Calculated properties

At the r2SCAN+rVV10 level, a surface O atom (bonded to H and Si, and to Hf of the adsorbate; donating an H bond to O; 1.3 Å below the adsorbate-free surface's top heavy atom; one of 2 alike) beside intact adsorbed HfCl4 on amorphous SiO2 with 4.1 OH per nm² (coverage 0.69 per nm²) (remark: one small patch, and a learned potential made the glass; the surface is metastable, as it has a lower form) shows an oxygen–hydrogen bond length of 0.97 Å, an oxygen–silicon bond length of 1.67 Å, an interatomic distance of the O-Hf bond (substrate to adsorbate) of 2.34 Å and a H-to-acceptor separation in the H bond donated to oxygen of 2.03 Å. According to r2SCAN+rVV10, a surface O atom (bonded to H and 2 Al, and to Ti of the adsorbate; 0.1 Å above the adsorbate-free surface's top heavy atom; one of 2 alike) beside the adsorbed product of the step O-H* + Ti(OiPr)4 → O-Ti(OiPr)3* + iPrOH on hydroxylated α-Al2O3(0001), with 15.3 bridging OH per nm² (coverage 0.73 per nm²) (remark: the product may have lower forms) has an oxygen–hydrogen bond length of 0.97 Å, a minimum O–Al bond length of 1.87 Å, a d_max(O–Al) of 2.04 Å and an interatomic distance of the O-Ti bond (substrate to adsorbate) of 2.25 Å. At the r2SCAN+rVV10 level, an O atom (bonded to H and C, and to 2 Hf of the surface; donating an H bond to O) of intact adsorbed EtOH on bare monoclinic HfO2(001) (coverage 0.95 per nm²) (remark: the surface is metastable, as it has a lower form; at best metastable, as a reacted form is lower) shows an oxygen–hydrogen bond length of 1.00 Å, an oxygen–carbon bond length of 1.47 Å, a shortest O–Hf bond length to the surface of 2.32 Å, a length of the longest bond from oxygen to surface hafnium of 2.46 Å, a H-to-acceptor separation in the H bond donated to oxygen of 1.74 Å and a height relative to the topmost heavy atom of the surface before adsorption of 0.7 Å. At the r2SCAN+rVV10 level, an O atom (in OH; bonded to H, and to Si of the surface; donating an H bond to N) of reacted N2O (split into N2 (with no bond to the surface) and OH (with H from the slab, on Si)) on 4H-SiC(0001):H (one H on every first-layer Si) (1.02 nm⁻² coverage) (remark: other products may be lower) shows an oxygen–hydrogen bond length of 0.96 Å, an O–Si bond length to the surface of 1.64 Å, a H-to-acceptor separation in the H bond donated to nitrogen of 2.22 Å and a height relative to the topmost heavy atom of the surface before adsorption of 1.6 Å. At the r2SCAN+rVV10 level, a surface O atom (bonded to H and 2 Zr; level with the surface's top heavy atom; one of 3 alike) of hydroxylated m-ZrO2(-111) slab with 4.5 bridge-bonded OH per nm² of surface shows an oxygen–hydrogen bond length of 0.96 Å, a minimum O–Zr bond length of 2.19 Å and a d_max(O–Zr) of 2.36 Å. At the r2SCAN+rVV10 level, an O atom (bonded to H and C, and to Al of the surface) of intact adsorbed EtOH on bare NiAl(110) (coverage 1.08 per nm²) shows an oxygen–hydrogen bond length of 0.97 Å, an oxygen–carbon bond length of 1.46 Å, an O–Al bond length to the surface of 1.98 Å and a height relative to the topmost heavy atom of the surface before adsorption of 2.1 Å. At the r2SCAN+rVV10 level, a surface O atom (bonded to H and Ir, and to Si of the adsorbate; donating an H bond to Cl; 1.0 Å above the adsorbate-free surface's top heavy atom) beside reacted SiHCl3 (split into Cl2Si (on Ir and O), H (on O) and Cl (on Ir)) on Ir(111)-(2×2) with 0.25 ML of O in fcc sites (0.98 nm⁻² coverage) (remark: other products may be lower) shows an oxygen–hydrogen bond length of 0.99 Å, an oxygen–iridium bond length of 2.29 Å, an interatomic distance of the O-Si bond (substrate to adsorbate) of 1.70 Å and a H-to-acceptor separation in the H bond donated to chlorine of 2.10 Å. At the r2SCAN+rVV10 level, a surface O atom (bonded to H and 2 Ga; donating an H bond to O; 0.2 Å below the adsorbate-free surface's top heavy atom) beside reacted hexafluoroacetylacetone (enol) (split into C5HF6O2 (on Ga and O) and H (on O)) on bare (010)-oriented β-Ga2O3 surface (0.73 nm⁻² coverage) (remark: the surface is metastable, as it has a lower form; other products may be lower) shows an oxygen–hydrogen bond length of 0.98 Å, a minimum O–Ga bond length of 1.87 Å, a d_max(O–Ga) of 1.95 Å and a H-to-acceptor separation in the H bond donated to oxygen of 1.69 Å. According to r2SCAN+rVV10, a surface O atom (bonded to H and Ga, and to Ga of the adsorbate; donating an H bond to O; 0.2 Å below the adsorbate-free surface's top heavy atom) beside intact adsorbed GaCl3 on amorphous InGaZnO4 with 6.9 OH per nm² (coverage 0.86 per nm²) (remark: one small patch, and a learned potential made the glass; the surface is metastable, as it has a lower form; at best metastable, as a reacted form is lower) has an oxygen–hydrogen bond length of 1.01 Å, an oxygen–gallium bond length of 1.85 Å, an interatomic distance of the O-Ga bond (substrate to adsorbate) of 1.89 Å and a H-to-acceptor separation in the H bond donated to oxygen of 1.64 Å. At the r2SCAN+rVV10 level, a surface O atom (bonded to H and Al; accepting an H bond from N; level with the surface's top heavy atom; one of 6 alike) of AlN(10-10), with one OH on each top Al and one H on each top N (remark: the surface is metastable, as it has a lower form) shows an oxygen–hydrogen bond length of 0.96 Å, an oxygen–aluminum bond length of 1.74 Å and a H···acceptor distance of the hydrogen bond accepted from N of 2.23 Å. At the r2SCAN+rVV10 level, a surface O atom (bonded to H and 3 Mg, and to Al of the adsorbate; 0.2 Å above the adsorbate-free surface's top heavy atom; one of 3 alike) beside intact adsorbed AlCl3 on hydroxylated (111) surface of MgO with a bridging OH coverage of 13.1 nm⁻² (1.09 nm⁻² coverage) shows an oxygen–hydrogen bond length of 0.97 Å, a minimum O–Mg bond length of 2.08 Å, a d_max(O–Mg) of 2.29 Å and an interatomic distance of the O-Al bond (substrate to adsorbate) of 2.00 Å.